DFT results

In6TeS2Se3, sheet | PET-OMAD-S (machine-learned potential) (remark: doubtful: the cell and its end members may not have kept one structure) | mixing energy relative to isostructural In2TeSe and In2SSe sheets: -7.435 meV/atom